Task: estimate the BEEF-vdW on rev-vdW-DF2 geometries result for an ordered monolayer of the alcohol C8H18O (R-OH → RO* + ½ H2, R = octyl) on unmodified iridium (111) (4.49 molecules/nm², 2 per cell) (remark: not checked against measurements).
Answer: bare-surface work function Φ0 5.72 eV

Task: estimate the BEEF-vdW on rev-vdW-DF2 geometries result for an ordered monolayer of the thiol C18H38S (R-SH → RS* + ½ H2, R = octadecyl) on unmodified aluminum (111) (3.63 molecules/nm², 1 per cell) (remark: not checked against measurements).
Answer: bare-surface work function Φ0 4.29 eV